{"formula": "trigonal BaMg2As2(10-11) grown on orthorhombic Ba2PdF6(111), fit 2", "xc": "r2SCAN+rVV10", "work per unit area to separate the interface into two free surfaces [J/m²]": 0.755, "shortest interatomic distance across the interface [angstrom]": 1.95, "interface dipole potential [eV]": 0.913}
{"formula": "Hf-terminated SrHfO3(010) covered by TiN(001)", "xc": "r2SCAN+rVV10", "remark": "this method failed a lab check: a work of adhesion's change between two substrates", "reversible work per unit area to separate the interface into two free surfaces [J/m²]": 2.51, "work of adhesion (limited to the metal's work of cohesion) [J/m²]": 2.51}